Calculated properties

According to PBE, A-type lanthanum sesquioxide (-2.4% biaxial strain in (0001), no Poisson relaxation) has an E_strained − E_unstrained of 20.45 meV per atom and a mean in-plane stress σ∥ (positive = tensile) of -8.594 GPa.

According to r2SCAN, a sheet of MgSnS2 (+2% uniaxial strain along a shortest lattice vector) has an E_strained − E_unstrained of 1.504 meV per atom and a σ2D (uniaxial, tensile positive) of 0.699 N/m.

According to PET-OMAD-S (machine-learned potential), an atomically thin sheet of niobium(IV) sulfide (NbS2) (strained +3% along both in-plane axes) has an E_strained − E_unstrained of 16.48 meV per atom and a mean in-plane stress (σxx + σyy)/2 (negative in compression) of 2.650 N/m.

At the MACE-MPA-0 (machine-learned potential) level, CaCu5-type Ni5Th (+0.75% equibiaxial strain in (0001)) shows an E_strained − E_unstrained of 1.373 meV per atom and a mean in-plane stress σ∥ (positive = tensile) of 2.063 GPa.